Computed values

With our DFT code (r2SCAN), we obtain for SnS, doped with 10^19.46 cm⁻³ Na and 10^19.4 cm⁻³ Pb, grown at 350 °C with anion share 1 (remark: an upper limit) a decimal logarithm of the compensation charge density in cm⁻³ of 12.

With HSE (25% exact exchange, 33% in cubic BN) defect energies in mass action, we obtain for BAs grown at 900 °C (anion share 1) with Be at a doping level of 10^18.8 cm⁻³ (remark: an upper limit) a decimal logarithm of the compensation charge density in cm⁻³ of 12.

Calculations on Cu2O grown at 630 °C (anion share 0) with Li at a doping level of 10^17 cm⁻³ with VASP (PBEsol with hybrid band edges) yield a decimal logarithm of the compensation charge density in cm⁻³ of 17.49 and a dopant supersaturation of -0.680 eV.

Calculations on WS2 grown at 900 °C (anion share 0.8) with Nb at a doping level of 10^20.7 cm⁻³ with VASP (PBEsol with hybrid band edges) (remark: an upper limit) yield a decimal logarithm of the compensation charge density in cm⁻³ of 12.